Simulation summary

We ran r²SCAN on V12CrGe3 [Pmmm] and found that its net magnetic moment μ is 0.07 μB per atom.